bare C54-TiSi2(001), surface Ti atom (bonded to H and 8 Si, and to C of the adsorbate; level with the adsorbate-free surface's top heavy atom; one of 2 alike) beside intact adsorbed Ta(NMe2)5, coverage 0.64 per nm²; RPBE ΔSCF on r2SCAN+rVV10 geometries (remark: its lab check passed, but had no case like this; the thin slab distorts; the surface is metastable, as it has a lower form; its calibration, in a metal, may not carry over; at best metastable, as a reacted form is lower); core-level Ti 2p3/2 binding energy (from the Fermi level, calibrated to one measured line) 453.82 eV